First-principles data

[RPBE on r²SCAN geometries] Re atom inserted into amorphous Ta40W35Si25, relaxed from the largest voids, site-averaged (remark: the same calculation in r2SCAN missed its lab check; a learned potential made the glass; some hops end in hardly any well; other atoms move most in some hops; the glass settled further at some sites; single hops understate the barrier to diffusion): barrier of the easiest single hop = 1.21 eV, solution energy at the easiest hop's saddle (against bulk Re) = 1.98 eV
[r2SCAN meta-GGA] added V atom in a-Ta2N, relaxed from the largest voids, site-averaged (remark: this method missed its lab check; a learned potential made the glass; the glass settled further at some sites; single hops understate the barrier to diffusion): barrier of the easiest single hop = 1.60 eV, solution energy at the easiest hop's saddle (against bulk V) = 1.25 eV